First-principles data

When a (100) TiO2/GeO2 SL (anatase) (1 and 1 cation planes in turn, stress-free) is calculated with PBEsol (remark: not checked against measurements), the energy relative to 0.5 anatase TiO2 + 0.5 rutile GeO2 is 134.7 meV per formula unit.